* oxygen-deficient ferroelectric o-phase HfO2 (Pca2_1), uncompensated, O-site vacancy fraction 1.56%, (001) thin film biaxially strained by -2%, Hf32O63 simulation cell, single-domain state, x_1 along the long axis, x_3 along P measured from fluorite: LDA (remark: not checked against measurements) piezoelectric constant e33 -1.08 C/m², piezoelectric constant e31 -0.75 C/m², piezoelectric constant e32 -1.42 C/m², piezoelectric constant e15 0.01 C/m², piezoelectric constant e24 0.85 C/m²
* Pca2₁ ZrO2 with Ga on 6.25% and Nb on 6.25% of the cation sites, 0 GPa, Zr28Ga2Nb2O64 quasirandom supercell, single configuration, single domain, 1-axis on the long axis, 3-axis on the polarization vector as defined from cubic fluorite: r²SCAN (remark: not checked against measurements) piezoelectric constant e33 -1.78 C/m², piezoelectric constant e31 -2.89 C/m², piezoelectric constant e32 -2.30 C/m², piezoelectric constant e15 -0.45 C/m², piezoelectric constant e24 0.92 C/m²
* polar orthorhombic (Pca21) ZrO2 with Gd on 6.25% of the cation sites and compensating vacancies on 1.56% of the O sites, (111) film at 0% biaxial strain, one quasi-random Zr30Gd2O63 cell, single domain, axis 1 the long one and 3 along the polarization as counted from fluorite: GGA-PBEsol (remark: not checked against measurements) piezoelectric constant e33 -0.99 C/m², piezoelectric constant e31 -0.68 C/m², piezoelectric constant e32 -1.48 C/m², piezoelectric constant e15 -0.04 C/m², piezoelectric constant e24 0.89 C/m²
* polar orthorhombic (Pca21) HfO2 with Sc on 6.25% of the cation sites and compensating vacancies on 1.56% of the O sites, one Hf30Sc2O63 quasi-random supercell as a single-domain (111) film, equibiaxial strain of -2%, Voigt axes set with 1 on the long axis and 3 on the polarization vector counted from the fluorite structure: GGA-PBEsol (remark: not checked against measurements) piezoelectric constant e33 -1.45 C/m², piezoelectric constant e31 -0.94 C/m², piezoelectric constant e32 -1.36 C/m², piezoelectric constant e15 -0.10 C/m², piezoelectric constant e24 0.70 C/m²
* yttrium-doped wurtzite AlN (8.33% of cation sites), (0001) film, biaxial strain ε = 0%, one Al44Y4N48 quasirandom cell, no domain walls: r²SCAN (remark: not checked against measurements) piezoelectric constant e33 1.66 C/m², piezoelectric constant e31 -0.64 C/m², piezoelectric constant e15 -0.33 C/m², piezoelectric constant e31,f of a clamped film -1.21 C/m²
* polar orthorhombic (Pca21) Hf0.5Zr0.5O2 with Mg on 6.25% of the cation sites and compensating vacancies on 3.12% of the O sites, one Hf15Zr15Mg2O62 quasi-random supercell as a single-domain (001) film, equibiaxial strain of -2%, Voigt axes set with 1 on the long axis and 3 on the polarization vector counted from the fluorite structure: LDA (remark: not checked against measurements) piezoelectric constant e33 0.36 C/m², piezoelectric constant e31 1.74 C/m², piezoelectric constant e32 -1.40 C/m², piezoelectric constant e15 0.38 C/m², piezoelectric constant e24 1.07 C/m²
* polar orthorhombic (Pca21) Hf0.5Zr0.5O2 with Ba on 6.25% of the cation sites and compensating vacancies on 3.12% of the O sites, one Hf15Zr15Ba2O62 quasi-random supercell as a single-domain (111) film, equibiaxial strain of -2%, Voigt axes set with 1 on the long axis and 3 on the polarization vector counted from the fluorite structure: GGA-PBEsol (remark: not checked against measurements) piezoelectric constant e33 -2.83 C/m², piezoelectric constant e31 -1.45 C/m², piezoelectric constant e32 -2.96 C/m², piezoelectric constant e15 -0.37 C/m², piezoelectric constant e24 0.56 C/m²
* polar orthorhombic (Pca21) ZrO2 with In on 12.5% of the cation sites and compensating vacancies on 3.12% of the O sites, 0 GPa, Zr28In4O62 quasirandom supercell, single configuration, single domain, 1-axis on the long axis, 3-axis on the polarization vector as defined from cubic fluorite: r²SCAN (remark: not checked against measurements) piezoelectric constant e33 -1.42 C/m², piezoelectric constant e31 -1.83 C/m², piezoelectric constant e32 -1.67 C/m², piezoelectric constant e15 -0.20 C/m², piezoelectric constant e24 0.65 C/m²
* B/La co-substituted wurtzite AlN with cation-site fractions of 12.5% B and 12.5% La, σ = 0, monodomain, single SQS configuration, Al36B6La6N48: GGA-PBEsol (remark: not checked against measurements) piezoelectric constant e33 1.72 C/m², piezoelectric constant e31 -0.12 C/m², piezoelectric constant e15 -0.73 C/m², piezoelectric constant e31,f of a clamped film -0.80 C/m²
* Ca/Sn co-substituted wurtzite AlN with cation-site fractions of 4.17% Ca and 4.17% Sn, σ = 0, monodomain, single SQS configuration, Al44Ca2Sn2N48: r²SCAN (remark: not checked against measurements) piezoelectric constant e33 1.50 C/m², piezoelectric constant e31 -0.58 C/m², piezoelectric constant e15 -0.33 C/m², piezoelectric constant e31,f of a clamped film -1.05 C/m²
* wurtzite GaN with Nd on 25% of the cation sites, stress-free, one quasi-random Ga36Nd12N48 cell, single domain: HSE (remark: not checked against measurements) piezoelectric constant e33 1.18 C/m², piezoelectric constant e31 -0.61 C/m², piezoelectric constant e15 -0.39 C/m², piezoelectric constant e31,f of a clamped film -1.10 C/m²
* Pca2_1 ZrO2:(La,Al) with 6.25% La and 6.25% Al on the cation sublattice and 3.12% charge-compensating V_O on the O sublattice, 0 GPa, Zr28La2Al2O62 quasirandom supercell, single configuration, single domain, 1-axis on the long axis, 3-axis on the polarization vector as defined from cubic fluorite: GGA-PBEsol (remark: not checked against measurements; the polar phase is strongly distorted) piezoelectric constant e33 -1.50 C/m², piezoelectric constant e31 0.80 C/m², piezoelectric constant e32 -2.31 C/m², piezoelectric constant e15 0.17 C/m², piezoelectric constant e24 1.19 C/m²
* calcium-doped wurtzite ZnO (8.33% of cation sites), (0001) film, biaxial strain ε = +2%, one Zn44Ca4O48 quasirandom cell, no domain walls: r²SCAN (remark: not checked against measurements) piezoelectric constant e33 1.77 C/m², piezoelectric constant e31 -0.47 C/m², piezoelectric constant e15 -0.38 C/m², piezoelectric constant e31,f of a clamped film -1.65 C/m²
* Pca2₁ ZrO2 with Lu on 3.12% and Ta on 3.12% of the cation sites, 0 GPa, Zr30LuTaO64 quasirandom supercell, single configuration, single domain, 1-axis on the long axis, 3-axis on the polarization vector as defined from cubic fluorite: LDA (remark: not checked against measurements) piezoelectric constant e33 -1.75 C/m², piezoelectric constant e31 -1.26 C/m², piezoelectric constant e32 -1.68 C/m², piezoelectric constant e15 -0.19 C/m², piezoelectric constant e24 0.78 C/m²
* yttrium-doped wurtzite Al0.75Sc0.25N (8.33% of cation sites), (0001) film, biaxial strain ε = -2%, one Al32Sc12Y4N48 quasirandom cell, no domain walls: LDA (remark: not checked against measurements) piezoelectric constant e33 2.08 C/m², piezoelectric constant e31 -0.81 C/m², piezoelectric constant e15 -0.48 C/m², piezoelectric constant e31,f of a clamped film -1.97 C/m²
* yttrium-doped wurtzite Al0.67Sc0.33N (4.17% of cation sites), σ = 0, monodomain, single SQS configuration, Al30Sc16Y2N48: HSE (remark: not checked against measurements) piezoelectric constant e33 2.63 C/m², piezoelectric constant e31 -0.74 C/m², piezoelectric constant e15 -0.23 C/m², piezoelectric constant e31,f of a clamped film -2.54 C/m²
* Ca/Si co-substituted wurtzite GaN with cation-site fractions of 16.7% Ca and 16.7% Si, (0001) film, biaxial strain ε = +2%, one Ga32Ca8Si8N48 quasirandom cell, no domain walls: r²SCAN+rVV10 (remark: not checked against measurements) piezoelectric constant e33 1.10 C/m², piezoelectric constant e31 -0.24 C/m², piezoelectric constant e15 -0.17 C/m², piezoelectric constant e31,f of a clamped film -0.63 C/m²
* wurtzite Zn0.67Mg0.33O with Ti on 2.08% of the cation sites and compensating vacancies on 2.08% of the cation sites, stress-free, one quasi-random Zn30Mg16TiO48 cell, single domain: HSE (remark: not checked against measurements) piezoelectric constant e33 1.27 C/m², piezoelectric constant e31 -0.53 C/m², piezoelectric constant e15 -0.38 C/m², piezoelectric constant e31,f of a clamped film -1.21 C/m²
* polar orthorhombic (Pca21) HfO2 with Cd on 9.38% of the cation sites and compensating vacancies on 4.69% of the O sites, 0 GPa, Hf29Cd3O61 quasirandom supercell, single configuration, single domain, 1-axis on the long axis, 3-axis on the polarization vector as defined from cubic fluorite: r²SCAN+rVV10 (remark: not checked against measurements) piezoelectric constant e33 -1.14 C/m², piezoelectric constant e31 -0.02 C/m², piezoelectric constant e32 -1.51 C/m², piezoelectric constant e15 0.52 C/m², piezoelectric constant e24 0.70 C/m²
* polar orthorhombic (Pca21) HfO2 with Sc on 12.5% of the cation sites and compensating vacancies on 3.12% of the O sites, one Hf28Sc4O62 quasi-random supercell as a single-domain (001) film, equibiaxial strain of -2%, Voigt axes set with 1 on the long axis and 3 on the polarization vector counted from the fluorite structure: r²SCAN (remark: not checked against measurements) piezoelectric constant e33 -0.45 C/m², piezoelectric constant e31 -0.30 C/m², piezoelectric constant e32 -1.08 C/m², piezoelectric constant e15 0.12 C/m², piezoelectric constant e24 0.66 C/m²
* wurtzite ZnO with Ca on 16.7% of the cation sites, stress-free, one quasi-random Zn40Ca8O48 cell, single domain: HSE (remark: not checked against measurements) piezoelectric constant e33 1.43 C/m², piezoelectric constant e31 -0.58 C/m², piezoelectric constant e15 -0.40 C/m², piezoelectric constant e31,f of a clamped film -1.46 C/m²
* Pca2_1 Hf0.5Zr0.5O2:(Gd,Ga) with 3.12% Gd and 3.12% Ga on the cation sublattice and 1.56% charge-compensating V_O on the O sublattice, 0 GPa, Hf15Zr15GdGaO63 quasirandom supercell, single configuration, single domain, 1-axis on the long axis, 3-axis on the polarization vector as defined from cubic fluorite: GGA-PBEsol (remark: not checked against measurements) piezoelectric constant e33 -1.19 C/m², piezoelectric constant e31 -1.18 C/m², piezoelectric constant e32 -1.38 C/m², piezoelectric constant e15 -0.14 C/m², piezoelectric constant e24 0.79 C/m²
* hexagonal wurtzite Al0.67Sc0.33N with a cation-site Si fraction of 4.17% and an anion-site C fraction of 4.17%, σ = 0, monodomain, single SQS configuration, Al30Sc16Si2C2N46: r²SCAN (remark: not checked against measurements) piezoelectric constant e33 2.40 C/m², piezoelectric constant e31 -0.72 C/m², piezoelectric constant e15 -0.23 C/m², piezoelectric constant e31,f of a clamped film -2.10 C/m²
* Mg/Ti co-substituted wurtzite GaN with cation-site fractions of 16.7% Mg and 16.7% Ti, σ = 0, monodomain, single SQS configuration, Ga32Mg8Ti8N48: r²SCAN+rVV10 (remark: not checked against measurements) piezoelectric constant e33 1.15 C/m², piezoelectric constant e31 -0.44 C/m², piezoelectric constant e15 -0.24 C/m², piezoelectric constant e31,f of a clamped film -0.88 C/m²
* polar orthorhombic (Pca21) Hf0.5Zr0.5O2 with Ba on 3.12% of the cation sites and compensating vacancies on 1.56% of the O sites, one Zr16Hf15BaO63 quasi-random supercell as a single-domain (001) film, equibiaxial strain of -3%, Voigt axes set with 1 on the long axis and 3 on the polarization vector counted from the fluorite structure: LDA (remark: not checked against measurements; functionals disagree widely) piezoelectric constant e33 -0.97 C/m²
* gadolinium-doped wurtzite GaN (16.7% of cation sites), (0001) film, biaxial strain ε = +3%, one Ga40Gd8N48 quasirandom cell, no domain walls: LDA (remark: not checked against measurements) piezoelectric constant e33 1.84 C/m², piezoelectric constant e31 -0.38 C/m², piezoelectric constant e15 -0.18 C/m², piezoelectric constant e31,f of a clamped film -1.11 C/m²
* wurtzite Al0.67Sc0.33N with germanium substituted on 12.5% of cation sites and a compensating cation-vacancy concentration of 4.17% of cation sites, σ = 0, monodomain, single SQS configuration, Al24Sc16Ge6N48: GGA-PBEsol (remark: not checked against measurements) piezoelectric constant e33 2.41 C/m², piezoelectric constant e31 -0.45 C/m², piezoelectric constant e15 -0.26 C/m², piezoelectric constant e31,f of a clamped film -1.85 C/m²
* polar orthorhombic (Pca21) HfO2 with Ce on 12.5% of the cation sites, (111) film at +2% biaxial strain, one quasi-random Hf28Ce4O64 cell, single domain, axis 1 the long one and 3 along the polarization as counted from fluorite: r²SCAN+rVV10 (remark: not checked against measurements) piezoelectric constant e33 -1.54 C/m², piezoelectric constant e31 -2.46 C/m², piezoelectric constant e32 -1.58 C/m², piezoelectric constant e15 -0.39 C/m², piezoelectric constant e24 0.60 C/m²
* Ca/Zr co-substituted wurtzite GaN with cation-site fractions of 25% Ca and 25% Zr, σ = 0, monodomain, single SQS configuration, Ga24Ca12Zr12N48: r²SCAN (remark: not checked against measurements) piezoelectric constant e33 2.05 C/m², piezoelectric constant e31 -0.49 C/m², piezoelectric constant e15 -0.24 C/m², piezoelectric constant e31,f of a clamped film -1.93 C/m²
* wurtzite Al0.75Sc0.25N with Ca on 4.17% of the cation sites and Hf on 4.17% of the cation sites, stress-free, one quasi-random Al32Sc12Hf2Ca2N48 cell, single domain: HSE (remark: not checked against measurements) piezoelectric constant e33 2.31 C/m², piezoelectric constant e31 -0.70 C/m², piezoelectric constant e15 -0.29 C/m², piezoelectric constant e31,f of a clamped film -2.03 C/m²
* polar orthorhombic (Pca21) Hf0.5Zr0.5O2 with Sr on 3.12% of the cation sites and compensating vacancies on 1.56% of the O sites, one Zr16Hf15SrO63 quasi-random supercell as a single-domain (111) film, equibiaxial strain of -3%, Voigt axes set with 1 on the long axis and 3 on the polarization vector counted from the fluorite structure: GGA-PBEsol (remark: not checked against measurements) piezoelectric constant e33 -2.50 C/m², piezoelectric constant e31 -1.07 C/m², piezoelectric constant e32 -2.16 C/m², piezoelectric constant e15 -0.12 C/m², piezoelectric constant e24 0.76 C/m²
* Zn/Si co-substituted wurtzite AlN with cation-site fractions of 16.7% Zn and 16.7% Si, (0001) film, biaxial strain ε = -3%, one Al32Zn8Si8N48 quasirandom cell, no domain walls: r²SCAN+rVV10 (remark: not checked against measurements) piezoelectric constant e33 0.75 C/m², piezoelectric constant e31 -0.73 C/m², piezoelectric constant e15 -0.53 C/m², piezoelectric constant e31,f of a clamped film -0.92 C/m²